Computed values

Ca2Mo2Si2C (C2/m) by DFT-r2SCAN → quadrupole coupling size (Mo) 3.67 MHz, highest NQR line (Mo) 1.08 MHz, field gradient Vzz (Si) 2.64 ×10²¹ V/m², field gradient's asymmetry (Si) 0.46, field gradient Vzz (C) -3.23 ×10²¹ V/m², field gradient's asymmetry (C) 0.44
CsSb4O6Br (P6/mmm) by r2SCAN+rVV10 → quadrupole coupling size (Sb) 412 MHz, highest NQR line (Sb) 124 MHz, field gradient Vzz (O) 7.79 ×10²¹ V/m², field gradient's asymmetry (O) 0.79, quadrupole coupling size (O) 4.82 MHz, highest NQR line (O) 1.32 MHz
MgHfZr (P4/nmm) by DFT-r2SCAN → quadrupole coupling size (Hf) 47.0 MHz, highest NQR line (Hf) 10.1 MHz, field gradient Vzz (Zr) 2.07 ×10²¹ V/m², field gradient's asymmetry (Zr) 0.00, quadrupole coupling size (Zr) 8.80 MHz, highest NQR line (Zr) 2.64 MHz
NaMgIn(SO4)3 (R3c) by DFT-r2SCAN → quadrupole coupling size (Mg) 0.613 MHz, highest NQR line (Mg) 0.184 MHz, field gradient Vzz (In) 1.39 ×10²¹ V/m², field gradient's asymmetry (In) 0.00, quadrupole coupling size (In) 26.0 MHz, highest NQR line (In) 4.33 MHz
KSc(CO3)2 (R-3) by DFT-r2SCAN → quadrupole coupling size (O) 7.67 MHz, highest NQR line (O) 2.04 MHz
C12H16Cl2CuN4O4 (P21/c) by r2SCAN+rVV10 → quadrupole coupling size (Cl) 4.58 MHz, highest NQR line (Cl) 2.46 MHz
ZrTaAs (I4/mmm) by DFT-r2SCAN → quadrupole coupling size (Ta) 1977 MHz, highest NQR line (Ta) 422 MHz, field gradient Vzz (As) 0.40 ×10²¹ V/m², field gradient's asymmetry (As) 0.00, quadrupole coupling size (As) 3.02 MHz, highest NQR line (As) 1.51 MHz
RbCuMnSe2 (I-4m2) by DFT-r2SCAN → quadrupole coupling size (Cu) 1.60 MHz, highest NQR line (Cu) 0.801 MHz, field gradient Vzz (Mn) 1.04 ×10²¹ V/m², field gradient's asymmetry (Mn) 0.00, quadrupole coupling size (Mn) 8.32 MHz, highest NQR line (Mn) 2.50 MHz
Sr2Ru2Si2C (C2/m) by DFT-r2SCAN → quadrupole coupling size (Ru) 19.5 MHz, highest NQR line (Ru) 5.24 MHz, field gradient Vzz (Si) 3.75 ×10²¹ V/m², field gradient's asymmetry (Si) 0.79, field gradient Vzz (C) -3.56 ×10²¹ V/m², field gradient's asymmetry (C) 0.31
Cu4TiS4 (I-42m) by DFT-r2SCAN → quadrupole coupling size (S) 2.44 MHz, highest NQR line (S) 1.22 MHz
La2MgZn4Al3 (P-4m2) by DFT-r2SCAN → quadrupole coupling size (Mg) 3.49 MHz, highest NQR line (Mg) 1.05 MHz
K2SnSeS (P21/m) by r2SCAN+rVV10 → quadrupole coupling size (S) 17.3 MHz, highest NQR line (S) 8.70 MHz